Calculated properties

| Compound | Case | Functional | Remark | Result |
|---|---|---|---|---|
| the reaction Ir(CH2CHCHCH2)(Cp)* + O* → Ir(CH2CHCHCH2)* + cyclo[CH(O)CHCHCHCH]* on Ir(211) precovered with 7.7 O per nm² | 1.82 nm² cell | harmonic transition-state theory on r²SCAN+rVV10//rev-vdW-DF2 | the same calculation in rev-vdW-DF2 missed its lab check on clean surfaces' barriers; the path's real top is probably higher; only an estimate, as no saddle converged; may be too fast, as any rise to the separated fragments isn't counted | log10 of the forward rate constant in s⁻¹ (200 °C, per site at unit coverages) -21.7; log10 of the forward rate constant in s⁻¹ (300 °C, per site at unit coverages) -15.5; log10 of the forward rate constant in s⁻¹ (400 °C, per site at unit coverages) -11.1 |
| dissociation step *RhCl(PF3)2 → *RhCl(PF3) + *PF3 on H/Rh(111) with 12.7 H atoms per nm² already on the surface | 1.57 nm² surface supercell | harmonic transition-state theory on rev-vdW-DF2 | this method missed its lab check on clean surfaces' barriers; the barrier may be too high, as the path starts above the reactants' lowest state; may be too fast, as any rise to the separated fragments isn't counted | log10 of the forward rate constant in s⁻¹ (200 °C) 5.4; log10 of the forward rate constant in s⁻¹ (300 °C) 6.6; log10 of the forward rate constant in s⁻¹ (400 °C) 7.4; log10 of the reaction probability per collision from the gas (300 °C, if the layer doesn't block it) 0.0 |